First-principles data

Q: What does r2SCAN with a full core hole give for an O atom (neighbours Zn at 1.98 Å (which has 4 O), Zn at 1.98 Å (4 O), Zn at 2.09 Å (4 O), In at 2.10 Å (5 O); 2.54 Å from the defect) at an O vacancy (charge +2; the missing O was bonded to 1 In, 1 Ga and 2 Zn; nearest metals Zn at 2.1 Å, Zn at 2.3 Å, In at 2.4 Å, Ga at 2.4 Å and Zn at 3.3 Å) in amorphous In-Ga-Zn-O (In:Ga:Zn = 2:1:3) (1 eV broadening, energy scale calibrated to ZnO's measured peak) (remark: not checked against measurements; a learned potential made the glass)?
A: The peak absorption cross section at the oxygen K edge (1st peak out of 4) is 0.97 Mb, the X-ray absorption cross-section σ at the 2nd of 4 O K-edge peaks is 1.02 Mb, the σ_abs at the 3rd of 4 O K-edge peaks is 0.83 Mb and the σ_abs at the 4th of 4 O K-edge maxima is 0.48 Mb.